First-principles data

1. tetragonal LiPdPt4Sb (space group P4/mmm, No. 123): WC density of states within about 0.2 eV of the Fermi level 0.618 states/eV per atom
2. TiGe (space group Cmmm): PBEsol density of states within about 0.2 eV of the Fermi level 0.595 states/eV per atom, mean Fermi velocity 3.466 10⁵ m/s
3. Mg2AuCu3 (space group R-3m): LDA (VWN) density of states within about 0.2 eV of the Fermi level 0.430 states/eV per atom
4. monoclinic Ni2SnV (space group P21/m, No. 11): PBEsol density of states within about 0.2 eV of the Fermi level 0.748 states/eV per atom
5. MgTiCdGa (space group Pmmm), on the lattice of MgTiZnGa: HSE06 density of states within about 0.2 eV of the Fermi level 0.294 states/eV per atom, mean Fermi velocity 6.565 10⁵ m/s
6. hexagonal C2Nb4SnZn (space group P-6m2, No. 187): BEEF-vdW density of states within about 0.2 eV of the Fermi level 0.519 states/eV per atom
7. monoclinic AlLaPd (space group C2/m, No. 12): PBEsol density of states within about 0.2 eV of the Fermi level 0.506 states/eV per atom, shear modulus (Hill average) 32.84 GPa, Young's modulus (Hill average) 85.87 GPa, Poisson's ratio (Hill average) 0.307, longitudinal speed of sound in a polycrystal 4.191 km/s, transverse speed of sound in a polycrystal 2.210 km/s
8. YScNb3C4 (space group Cm), +2.4% biaxial strain in the (001) plane, other dimensions held: PBEsol density of states within about 0.2 eV of the Fermi level 0.384 states/eV per atom, energy relative to the unstrained cell 22.76 meV/atom, mean in-plane stress, positive in tension 10.80 GPa
9. tetragonal AuIn3Zr4 (space group P4/mmm, No. 123): r²SCAN density of states within about 0.2 eV of the Fermi level 0.621 states/eV per atom, shear modulus (Hill average) 51.08 GPa, Young's modulus (Hill average) 132.3 GPa, elastic constant C11 157.0 GPa, elastic constant C12 75.78 GPa, elastic constant C13 86.85 GPa
10. tetragonal ordered Ta0.5Nb0.5Rh3 (space group P4/mmm, No. 123), (001)-plane biaxial strain: -4.5%, cell clamped out of plane: HSE06 density of states within about 0.2 eV of the Fermi level 0.309 states/eV per atom
11. Co2S (space group Cmcm), at 2 GPa: rev-vdW-DF2 density of states within about 0.2 eV of the Fermi level 1.016 states/eV per atom
12. rhombohedral CuF6Tc (space group R-3, No. 148), (0001) in-plane biaxial strain of +1.5%: OFR2 (remark: doubtful: the average over energy may be far from the value at the Fermi level itself, and can even change the other way) density of states within about 0.2 eV of the Fermi level 1.512 states/eV per atom
13. tetragonal Mn4Ti5W (space group P4/mmm, No. 123), at a pressure of 4 GPa: r²SCAN density of states within about 0.2 eV of the Fermi level 1.072 states/eV per atom
14. triclinic Al5Ir4 (space group P-1, No. 2), lattice parameters set to Ag4Al5 values: r²SCAN density of states within about 0.2 eV of the Fermi level 0.670 states/eV per atom
15. 1T-S2V, (10-10) in-plane biaxial strain of -1.5%: LDA density of states within about 0.2 eV of the Fermi level 0.714 states/eV per atom, mean Fermi velocity 3.247 10⁵ m/s
16. orthorhombic IrTi3 (space group Immm, No. 71): r²SCAN density of states within about 0.2 eV of the Fermi level 0.984 states/eV per atom, mean Fermi velocity 2.908 10⁵ m/s, shear modulus (Hill average) 83.56 GPa, Young's modulus (Hill average) 215.3 GPa, energy relative to the Pm-3n structure -2.04 meV/atom, Poisson's ratio (Hill average) 0.288
17. orthorhombic ordered VSi0.5Ge0.5 (space group Pmmm, No. 47): rev-vdW-DF2 density of states within about 0.2 eV of the Fermi level 0.740 states/eV per atom, mean Fermi velocity 4.137 10⁵ m/s
18. BaSrRhSn (space group R3m): r2SCAN-L density of states within about 0.2 eV of the Fermi level 1.053 states/eV per atom, mean Fermi velocity 2.757 10⁵ m/s
19. cubic NbPt3 (space group Pm-3m, No. 221): HSE06 density of states within about 0.2 eV of the Fermi level 1.078 states/eV per atom, mean Fermi velocity 3.127 10⁵ m/s, shear modulus (Hill average) 65.51 GPa, Young's modulus (Hill average) 182.1 GPa, elastic constant C11 368.8 GPa, elastic constant C12 230.2 GPa
20. trigonal AlB2P4Sb (space group P3m1, No. 156): rVV10 density of states within about 0.2 eV of the Fermi level 0.227 states/eV per atom
21. orthorhombic CCoCrFeY (space group Pmmm, No. 47), (001) in-plane biaxial strain of -4.5%: LDA density of states within about 0.2 eV of the Fermi level 0.952 states/eV per atom, largest spin moment on one atom 0.000 μB
22. MgAg2Cd (space group P4/mmm): WC density of states within about 0.2 eV of the Fermi level 0.275 states/eV per atom
23. trigonal NbSe4Te2W2 (space group P3m1, No. 156): LDA density of states within about 0.2 eV of the Fermi level 0.512 states/eV per atom
24. cubic Al3S4 (space group P-43m, No. 215): r²SCAN density of states within about 0.2 eV of the Fermi level 0.326 states/eV per atom, energy relative to the C2/m structure 14.33 meV/atom
25. PtCu3 (space group P4/nmm), -1.2% biaxial strain in the (001) plane: r²SCAN density of states within about 0.2 eV of the Fermi level 0.475 states/eV per atom, mean in-plane stress, positive in tension -1.423 GPa
26. cubic BiTe (space group F-43m, No. 216): OFR2 (remark: doubtful) density of states within about 0.2 eV of the Fermi level 0.838 states/eV per atom, mean Fermi velocity 6.134 10⁵ m/s
27. MnBr2Cl (space group Ama2): LDA+U density of states within about 0.2 eV of the Fermi level 0.795 states/eV per atom, spin polarisation near the Fermi level 98.75 %, largest spin moment on one atom 4.162 μB
28. rhombohedral AgGa2InSc4 (space group R-3m, No. 166), at a pressure of 8 GPa: v2-sregTM density of states within about 0.2 eV of the Fermi level 0.793 states/eV per atom
29. hexagonal AuCdSb (space group P63mc, No. 186), lattice parameters set to MgAuSb values: HSE03 density of states within about 0.2 eV of the Fermi level 0.278 states/eV per atom
30. orthorhombic Cu3Pt5 (space group Cmmm, No. 65): PBEsol+SOC density of states within about 0.2 eV of the Fermi level 0.895 states/eV per atom
31. hexagonal MnS2 (space group P63mc, No. 186): optB88-vdW density of states within about 0.2 eV of the Fermi level 0.464 states/eV per atom, spin polarisation near the Fermi level -12.67 %, largest spin moment on one atom 2.826 μB; vs observed: MnS2 (pyrite, Pa-3): ordered moment = 5 μB (for Mn)
32. cubic La3RuSn (space group Pm-3m, No. 221), at a pressure of 2 GPa: HSE06 density of states within about 0.2 eV of the Fermi level 0.374 states/eV per atom